Calculated properties

Calculations on Cs3VCl6·4H2O (space group Immm) with r²SCAN+U yield a formation energy from the elements of -1.54 eV/atom.

With DFT-r2SCAN, we obtain for CoCr2Se4 (space group C2/m) an EFG tensor eigenvalue Vzz for Co of 6.51 ×10²¹ V/m², an EFG asymmetry parameter η at the Co site of 0.78, a Co NQCC (absolute value) of 66.1 MHz, a highest zero-field quadrupole resonance frequency of the Co nuclei of 13.2 MHz, an EFG tensor eigenvalue Vzz for Cr of -0.46 ×10²¹ V/m² and an EFG asymmetry parameter η at the Cr site of 0.15.

With DFT-r2SCAN, we obtain for the Ba-Sr-Ga-Al compound BaSrGa2Al2 (space group P4mm, #99) a volume-specific absorption cross-section σ_abs/V of a small sphere in H₂O (400–700 nm) of 12 μm²/μm³ and a volume-specific absorption cross-section σ_abs/V of a small sphere in H₂O (700–1350 nm) of 3.7 μm²/μm³.

Calculations on the manganese gold antimonide MnAu5Sb (space group P4/mmm, #123) with DFT-r2SCAN yield a formation energy from the elements of -0.07 eV/atom.